Calculations on an O_Sb center in gallium antimonide (GaSb) (charge state +1, C_3v symmetry) with PBEsol at r2SCAN's lattice yield a mean distance from O to 3 Ga neighbours (for the defect's O, 64-site cell, one k-point) of 2.021 Å.

Calculations on the O_As–Sn_Ga complex in gallium(III) arsenide (GaAs) (charge state 0, C_3v symmetry) with HSE06 at r2SCAN's lattice yield a mean distance from O to 3 Ga neighbours (for the defect's O, 64-site cell, one k-point) of 1.997 Å.